Simulation summary

Q: What does r2SCAN+rVV10 give for a loss peak (mostly the O-H stretch of weakly hydrogen-bonded OH bonded to Hf and Si) in the infrared difference spectrum (after less before, reacting groups only, field normal to the surface, 20 cm-1 line width) of the step (O)2HfCl2* + H2O → (O)2HfCl(OH)* + HCl (earlier: HfCl4 binds at O-H and loses Cl as HCl, then the grafted group loses Cl as HCl to another O-H) on amorphous SiO₂ with 4.1 OH/nm² (1.5 nm² cell) (remark: such values missed their lab check in r2SCAN+rVV10; one small patch, and a learned potential made the glass; the product may have lower forms)?
A: The harmonic wavenumber is 3655 cm-1.